YAu2Bi [Fm-3m]
functional: r²SCAN
ε2^inter(3 eV): 6.2
ε2^inter(5 eV): 9.1